At the MACE-MPA-0 (machine-learned potential) level, neutral zirconium on the niobium site (ZrNb) in Nb2PZr (#63) (pure-element reservoirs, 24-atom supercell) shows a defect formation enthalpy ΔH_f of -0.02 eV.